DFT results

molybdenum gallium arsenide (MoGaAs) (space group I4mm, tetragonal), ε_biax = +1.6% in the (110) plane by PBEsol → cell length a 3.296 Å, unit-cell parameter c 8.464 Å, mass per unit volume 8.691 g/cm³, mean distance to the closest neighbouring atom 2.644 Å, shortest Mo nearest-neighbour distance 2.613 Å, distance from molybdenum to the furthest atom in its first coordination sphere 3.296 Å
TaW intermetallic (space group Cmmm, orthorhombic), ε_biax = -1.2% in the (001) plane by rev-vdW-DF2 → lowest zone-centre optic mode frequency (negative when imaginary) 132.8 cm-1